Computed values

Task: estimate the rev-vdW-DF2 result for YCBr in C2/m.
Answer: formation energy -1.18 eV per atom

Task: estimate the r²SCAN result for MgC4N2H4Cl2 in Cmmm.
Answer: volume 12.3 Å³ per atom

Q: What does r2SCAN+U give for Ba2CoS3O9 in P-1?
A: The formation energy is -2.06 eV per atom.

Task: estimate the r2SCAN+rVV10 result for Sn2TeSe in Pm.
Answer: transmittance of daylight through a film 10 nm thick 13 %, plasmonic quality −ε1/ε2 at 633 nm 0.00, reflectance at 633 nm 64 %, contrast of the reflectance between polarisations at 633 nm 6 points, mean ε2 of the transitions between bands from 800 to 2500 nm 22.0 and mean absorption of a small sphere in water from 700 to 1350 nm 2.0 μm² per μm³

Task: estimate the r²SCAN result for a (001)-oriented GaAg2Ca surface in Pnma.
Answer: surface energy 0.91 J/m²

Task: estimate the r2SCAN+rVV10 result for Mg2CdZn2S5 in I-4m2.
Answer: lattice thermal conductivity in its best direction at 300 K by the Boltzmann equation in r2SCAN 10.67 W/(m K) and rise in the lattice thermal conductivity in r2SCAN with dispersion forces at 300 K with one isotope of each element 3.36 %

Task: estimate the HSE result for TiLa2O5 in Cmcm.
Answer: formation energy -3.51 eV per atom

Task: estimate the r2SCAN+D4 result for TiOBr in Pmmn.
Answer: formation energy -2.44 eV per atom

Task: estimate the r²SCAN result for a (107)-oriented AuAc2O2 surface in I4/mmm.
Answer: surface energy 0.69 J/m²

Task: estimate the r²SCAN result for Mg3CdSe4 in Pmn21.
Answer: density 3.87 g/cm³, energy above competing phases 1 meV/atom and cohesive energy 3.33 eV/atom

Task: estimate the r²SCAN result for ZnCdSeS in R3m.
Answer: lattice thermal conductivity along a at 300 K by the Boltzmann equation in r2SCAN 5.44 W/(m K), lattice thermal conductivity along b at 300 K by the Boltzmann equation in r2SCAN 5.44 W/(m K), lattice thermal conductivity along c at 300 K by the Boltzmann equation in r2SCAN 5.88 W/(m K), free path beyond which half of the heat is carried at 300 K by the Boltzmann equation in r2SCAN 118.4 nm, mean lattice thermal conductivity with one isotope of each element at 300 K by the Boltzmann equation in r2SCAN 5.68 W/(m K) and share of the heat-carrying phonons' scattering that is by four-phonon collisions at 300 K by the Boltzmann equation in r2SCAN 22.3 %

Task: estimate the r²SCAN result for Co3Fe2Ge in P-3m1.
Answer: density 8.62 g/cm³, energy above competing phases 5 meV/atom, cohesive energy 4.77 eV/atom and states at Fermi level 0.17 per eV per atom

Task: estimate the Boltzmann equation in r2SCAN+rVV10 result for Ge2Te3 in P-31m.
Answer: share of the lattice thermal conductivity that is tunnelling between modes at 300 K by the Boltzmann equation in r2SCAN 6.00 % and mean width of the phonons, as a share of their frequency, in r2SCAN with dispersion forces at 300 K 2.6 %

Q: What does r²SCAN give for Mo2Ta2C3 in R-3m?
A: The volume is 11.8 Å³ per atom.

Q: What does r²SCAN give for a (112)-oriented CuRu4Ta3 surface in Pmmm?
A: The work function is 4.77 eV.

Task: estimate the r2SCAN+rVV10 result for Pt2GdSi2 in P4/nmm.
Answer: formation energy -1.15 eV per atom